Formula	Space group	Case	Theory	Result
ordered Cd0.4Zn0.6S0.6Se0.4	R3m, No. 160	+1.6% equibiaxial strain in (0001)	LDA	theoretical band gap 1.06 eV
ordered Si1.5Ge1.5N4	Pm, No. 6	+1% equibiaxial strain in (001)	GGA-PBE	volume 11.8 Å³ per atom